At the r2SCAN+rVV10 level, a free-standing wurtzite (P6_3mc) AlN(0001) slab with 6 cation layers (2×2 supercell, 1 NH2⁻ adsorbed on the positive surface and as many H⁺ on the negative surface per 33 Å² cell) (remark: not checked against measurements; unsure, as the film's gap is nearly or fully closed in r2SCAN+rVV10; without spin, though a triplet is lower in r2SCAN+rVV10; it may have no barrier to the lower form; sensitive to the arrangement of H; only metastable) shows a vacuum level of the positively polarized surface relative to the negatively polarized surface of -2.95 eV.
According to PBEsol on r2SCAN+rVV10 geometries, a free-standing (111) film of 5 cation layers cut from rhombohedral (R3) HfO2 (indexed on a 5.1 × 5.1 × 5.1 Å cell, with 2 × (O replaced by NH) on each face per 44 Å² cell, faces named by its polarization as cut) (remark: not checked against measurements; the film left that phase as it relaxed, and what it became depends on the search; sensitive to the arrangement of H) has a vacuum level of the positively polarized surface relative to the negatively polarized surface of 0.00 eV.
At the LDA on r2SCAN+rVV10 geometries level, an unsupported (111) nanosheet comprising 3 cationic layers of orthorhombic Pca21-ZrO2 (polarization along c, per 46 Å² cell: 4 H2O on each side, 1 H⁺ removed from the positive side and added to the negative side) (remark: not checked against measurements; some molecules are loosely bound and turn easily; sensitive to the arrangement of H) shows a vacuum level of the positively polarized surface relative to the negatively polarized surface of 0.73 eV.
At the r2SCAN on r2SCAN+rVV10 geometries level, an unsupported (001) nanosheet comprising 6 cationic layers of orthorhombic Pca21-Hf0.5Zr0.5O2 (alternately stacked Hf and Zr planes, polar direction parallel to c, bare faces designated by the polarization of the bulk-truncated slab) (remark: not checked against measurements; the film left that phase as it relaxed, and what it became depends on the search) shows a vacuum level of the positively polarized surface relative to the negatively polarized surface of 0.00 eV.